When MgCdPb2O6 [R3] is calculated with r2SCAN meta-GGA, the calculated band gap E_g is 0.69 eV. When CaTe3 [P4/mmm] is calculated with DFT (PBE) (remark: doubtful: it includes the strain energy of another functional's geometry), the enthalpy of formation is -0.75 eV per atom.